Simulation summary

CoCr2Se3S (Cm) | DFT-r2SCAN | S 3p PDOS per atom integrated over occupied states: 4.7 | S 3p-band center vs. VBM (occupied states): -3.69 eV
SrSi(PO4)2 (C2/m) | DFT-r2SCAN | Si 3p PDOS per atom integrated over occupied states: 1.0 | Si 3p-band center vs. VBM (occupied states): -7.27 eV | P 3p PDOS per atom integrated over occupied states: 1.1 | P 3p-band center vs. VBM (occupied states): -5.52 eV | O 2p PDOS per atom integrated over occupied states: 5.1 | O 2p-band center vs. VBM (occupied states): -3.08 eV
RhSbS (Pbca) | DFT-r2SCAN | S 3p PDOS per atom integrated over occupied states: 4.5 | S 3p-band center vs. VBM (occupied states): -3.82 eV
zinc blende BeSe | DFT-r2SCAN | Se 4p PDOS per atom integrated over occupied states: 4.3 | Se 4p-band center vs. VBM (occupied states): -2.78 eV
TlAgCaF6 (P42nm) | DFT-r2SCAN | F 2p PDOS per atom integrated over occupied states: 5.7 | F 2p-band center vs. VBM (occupied states): -3.90 eV
KNa2MgH5 (Immm) | DFT-r2SCAN | K 3p PDOS per atom integrated over occupied states: 6.0 | K 3p-band center vs. VBM (occupied states): -13.29 eV | H 1s PDOS per atom integrated over occupied states: 1.6 | H 1s-band center vs. VBM (occupied states): -1.69 eV
RuOF2 (Pca21) | r2SCAN+rVV10 | Ru 4d PDOS per atom integrated over occupied states: 5.8 | Ru 4d-band center vs. VBM (occupied states): -3.40 eV | O 2p PDOS per atom integrated over occupied states: 4.8 | O 2p-band center vs. VBM (occupied states): -5.00 eV | F 2p PDOS per atom integrated over occupied states: 5.5 | F 2p-band center vs. VBM (occupied states): -4.41 eV
VRhIrPt (Pmmm) | DFT-r2SCAN | Pt 5d PDOS per atom integrated over occupied states: 8.8 | centre of gravity of the occupied Pt 5d states with respect to the Fermi energy: -4.47 eV
Lu2MoO6 (I41/acd) | DFT-r2SCAN | O 2p PDOS per atom integrated over occupied states: 4.8 | O 2p-band center vs. VBM (occupied states): -2.83 eV
Pd2AuGa8 (C2/m) | DFT-r2SCAN | Ga 4p PDOS per atom integrated over occupied states: 2.0 | centre of gravity of the occupied Ga 4p states with respect to the Fermi energy: -4.39 eV
Ni2MnGa (C2/m) | DFT-r2SCAN | Ga 4p PDOS per atom integrated over occupied states: 2.8 | centre of gravity of the occupied Ga 4p states with respect to the Fermi energy: -4.04 eV
Ti2TaPt (Ama2) | DFT-r2SCAN | Ti 3d PDOS per atom integrated over occupied states: 2.9 | centre of gravity of the occupied Ti 3d states with respect to the Fermi energy: -1.45 eV | Ta 5d PDOS per atom integrated over occupied states: 4.1 | centre of gravity of the occupied Ta 5d states with respect to the Fermi energy: -2.05 eV | Pt 5d PDOS per atom integrated over occupied states: 8.8 | centre of gravity of the occupied Pt 5d states with respect to the Fermi energy: -4.30 eV
FeSi4P4 (P1) | DFT-r2SCAN | Fe 3d PDOS per atom integrated over occupied states: 7.2 | Fe 3d-band center vs. VBM (occupied states): -1.23 eV | Si 3p PDOS per atom integrated over occupied states: 2.5 | P 3p PDOS per atom integrated over occupied states: 3.6 | P 3p-band center vs. VBM (occupied states): -4.02 eV
V2Pd9Zn (P4/mmm) | DFT-r2SCAN | V 3d PDOS per atom integrated over occupied states: 3.7 | centre of gravity of the occupied V 3d states with respect to the Fermi energy: -2.04 eV | Pd 4d PDOS per atom integrated over occupied states: 9.3 | centre of gravity of the occupied Pd 4d states with respect to the Fermi energy: -2.96 eV | Zn 3d PDOS per atom integrated over occupied states: 10 | centre of gravity of the occupied Zn 3d states with respect to the Fermi energy: -6.97 eV
CaLa2N (R-3m) | r2SCAN+rVV10 | La 5d PDOS per atom integrated over occupied states: 1.9 | centre of gravity of the occupied La 5d states with respect to the Fermi energy: -1.75 eV | La 4f PDOS per atom integrated over occupied states: 0.2 | centre of gravity of the occupied La 4f states with respect to the Fermi energy: -2.02 eV | N 2p PDOS per atom integrated over occupied states: 3.9 | centre of gravity of the occupied N 2p states with respect to the Fermi energy: -3.23 eV
SrCa4Al5Sn (P-6m2) | DFT-r2SCAN | Al 3p PDOS per atom integrated over occupied states: 2.7 | centre of gravity of the occupied Al 3p states with respect to the Fermi energy: -2.50 eV | Sn 5s PDOS per atom integrated over occupied states: 1.7 | centre of gravity of the occupied Sn 5s states with respect to the Fermi energy: -6.78 eV | Sn 5p PDOS per atom integrated over occupied states: 4.1 | centre of gravity of the occupied Sn 5p states with respect to the Fermi energy: -1.30 eV
ordered YSb0.2As0.8 (I4/m) | r2SCAN+rVV10 | Y 4d PDOS per atom integrated over occupied states: 1.9 | Sb 5s PDOS per atom integrated over occupied states: 1.5 | centre of gravity of the occupied Sb 5s states with respect to the Fermi energy: -9.11 eV | Sb 5p PDOS per atom integrated over occupied states: 3.9 | centre of gravity of the occupied Sb 5p states with respect to the Fermi energy: -2.15 eV | As 4s PDOS per atom integrated over occupied states: 1.5
Li4GeRuO6 (C2) | DFT-r2SCAN | Ge 4s PDOS per atom integrated over occupied states: 0.6 | Ge 4s-band center vs. VBM (occupied states): -8.85 eV | Ge 4p PDOS per atom integrated over occupied states: 0.9 | Ge 4p-band center vs. VBM (occupied states): -6.42 eV | Ru 4d PDOS per atom integrated over occupied states: 5.9 | Ru 4d-band center vs. VBM (occupied states): -3.95 eV
La2Rh5As2 (P4/mmm) | DFT-r2SCAN | As 4s PDOS per atom integrated over occupied states: 1.5 | centre of gravity of the occupied As 4s states with respect to the Fermi energy: -12.35 eV | As 4p PDOS per atom integrated over occupied states: 3.4 | centre of gravity of the occupied As 4p states with respect to the Fermi energy: -4.70 eV
TiRuO4 (Cmmm) | DFT-r2SCAN | Ti 3d PDOS per atom integrated over occupied states: 1.9 | centre of gravity of the occupied Ti 3d states with respect to the Fermi energy: -5.16 eV | Ru 4d PDOS per atom integrated over occupied states: 5.8 | centre of gravity of the occupied Ru 4d states with respect to the Fermi energy: -3.81 eV | O 2p PDOS per atom integrated over occupied states: 4.9 | centre of gravity of the occupied O 2p states with respect to the Fermi energy: -4.71 eV
BaLa2Sc2O7 (P42/mnm) | DFT-r2SCAN | Ba 5p PDOS per atom integrated over occupied states: 5.9 | Ba 5p-band center vs. VBM (occupied states): -10.63 eV | La 5d PDOS per atom integrated over occupied states: 1.2 | La 5d-band center vs. VBM (occupied states): -1.91 eV | La 4f PDOS per atom integrated over occupied states: 0.2 | La 4f-band center vs. VBM (occupied states): -1.09 eV
Ni4Zn9 (I-43m) | DFT-r2SCAN | Ni 3d PDOS per atom integrated over occupied states: 9.0 | centre of gravity of the occupied Ni 3d states with respect to the Fermi energy: -1.90 eV | Zn 3d PDOS per atom integrated over occupied states: 10 | centre of gravity of the occupied Zn 3d states with respect to the Fermi energy: -7.68 eV
LaCuZnFeO6 (Pc) | r2SCAN+U | La 5d PDOS per atom integrated over occupied states: 1.2 | La 5d-band center vs. VBM (occupied states): -3.10 eV | La 4f PDOS per atom integrated over occupied states: 0.2 | La 4f-band center vs. VBM (occupied states): -2.05 eV | Cu 3d PDOS per atom integrated over occupied states: 9.1 | Cu 3d-band center vs. VBM (occupied states): -3.91 eV
C18H16ClNO (P21) | r2SCAN+rVV10 | C 2p PDOS per atom integrated over occupied states: 2.8 | C 2p-band center vs. VBM (occupied states): -4.65 eV | H 1s PDOS per atom integrated over occupied states: 0.7 | H 1s-band center vs. VBM (occupied states): -5.47 eV | O 2p PDOS per atom integrated over occupied states: 4.3 | O 2p-band center vs. VBM (occupied states): -3.77 eV